InGaZnO4 (amorphous, quench rate = 270 K/ps), O atom (bonded to 2 In and 1 Zn; 3.99 Å from the defect) at interstitial H (charge -1; as H on metal; nearest metals In at 1.9 Å, In at 1.9 Å, Zn at 2.9 Å, Ga at 3.1 Å and Zn at 3.7 Å); r²SCAN (remark: such values missed their lab check; a learned potential made the glass; usually not the lowest form at this charge); C_Q (e²qQ/h) of ¹⁷O: 5.30 MHz; quadrupolar asymmetry parameter ηQ: 0.58
amorphous In2O3, O atom (bonded to 4 In; 2.72 Å from the defect) at interstitial H (charge -1; as H on metal; nearest metals In at 1.9 Å, In at 2.0 Å, In at 2.9 Å, In at 3.0 Å and In at 3.2 Å); HSE06 on r2SCAN geometries (remark: such values missed their lab check; a learned potential made the glass; usually not the lowest form at this charge; the sign means little, as η is near 1); C_Q (e²qQ/h) of ¹⁷O: 0.71 MHz
glassy Ga2O3, O atom (bonded to 3 Ga; 3.13 Å from the defect) at an O vacancy holding one H (charge -1; as H on metal; the missing O was bonded to 3 Ga; nearest metals Ga at 1.1 Å, Ga at 1.6 Å, Ga at 2.5 Å, Ga at 3.1 Å and Ga at 3.4 Å); r²SCAN (remark: such values missed their lab check; a learned potential made the glass; metals trap two of the electrons, and in HSE06 such forms are almost never as stable as charge +1); C_Q (e²qQ/h) of ¹⁷O: 6.16 MHz; quadrupolar asymmetry parameter ηQ: 0.42
amorphous In-Ga-Zn oxide (In:Ga:Zn = 1:3:2), O atom (bonded to 2 Ga and 1 Zn at 1.81 to 2.07 Å) (the lower in coupling of 2 such), defect-free, quenched sample 7; r2SCAN with semicore states (remark: such values missed their lab check; a learned potential made the glass); C_Q (e²qQ/h) of ¹⁷O: 3.95 MHz
amorphous In-Ga-Zn oxide (In:Ga:Zn = 3:1:2), O atom (bonded to 1 In and 3 Zn; to 1 In and 2 Zn without the defect; 3.33 Å from the defect) at interstitial H (charge -1; as a hydroxyl; nearest metals Zn at 2.5 Å, Ga at 2.6 Å, Zn at 2.6 Å, Zn at 2.6 Å and In at 2.7 Å); r²SCAN (remark: such values missed their lab check; a learned potential made the glass; it may ionize in a larger cell; metals trap two of the electrons, and in HSE06 such forms are almost never as stable as charge +1; includes a lasting rearrangement of the glass; the sign means little, as η is near 1); C_Q (e²qQ/h) of ¹⁷O: -1.99 MHz; quadrupolar asymmetry parameter ηQ: 0.90
amorphous InGaZnO_x (In/Ga/Zn molar ratio 10/1/1), O atom (bonded to 3 In and 1 Zn at 1.93 to 2.21 Å), sample 2, generated by quenching, no defect introduced; LAK on r2SCAN geometries (remark: such values missed their lab check; a learned potential made the glass); C_Q (e²qQ/h) of ¹⁷O: -1.93 MHz
amorphous InGaZnO_x (In/Ga/Zn molar ratio 2/1/1), O atom (bonded to 2 In and 1 Ga; 3.94 Å from the defect) at interstitial H (charge +1; as a hydroxyl; nearest metals Zn at 2.5 Å, In at 2.6 Å, In at 2.7 Å, In at 2.9 Å and In at 3.2 Å); r²SCAN (remark: such values missed their lab check; a learned potential made the glass); C_Q (e²qQ/h) of ¹⁷O: 4.55 MHz; quadrupolar asymmetry parameter ηQ: 0.58
amorphous InGaZnO_x (In/Ga/Zn molar ratio 2/2/1), O atom (bonded to 2 In and 1 Ga; 3.89 Å from the defect) at interstitial H (charge +1; as a hydroxyl; nearest metals Ga at 2.3 Å, Ga at 2.4 Å, Ga at 2.6 Å, Zn at 2.7 Å and In at 2.7 Å); HSE06 on r2SCAN geometries (remark: such values missed their lab check; a learned potential made the glass); C_Q (e²qQ/h) of ¹⁷O: 5.08 MHz